{"compound": "one Kr atom on suspended single-layer hexagonal BN containing a one-ring (six-atom) vacancy with 6 edge atoms each passivated by a single H", "system": "at the transition state for passing through", "method": "r²SCAN+rVV10", "aperture widening (mean in-plane retreat of the nearest H atoms from the guest) [Å]": 0.23}
{"compound": "one Ne atom on free-standing monolayer 1H-MoS2 with a vacancy of one Mo and three of its S neighbours (cut from the upper face)", "system": "at the transition state for passing through", "method": "r²SCAN+rVV10", "remark": "the defect has reconstructed, with an atom moved to another site", "aperture widening (mean in-plane retreat of the nearest S atoms from the guest) [Å]": 0.44, "largest shift in position of a sheet atom [Å]": 1.14, "sheet distortion energy ΔE_dist [eV]": 1.66, "net spin magnetisation [μB]": 0.00, "maximum magnitude of an atomic moment opposed to the main moment, PAW-sphere integrated [μB]": 0.58, "largest absolute atomic moment inside the PAW augmentation sphere [μB]": 0.58}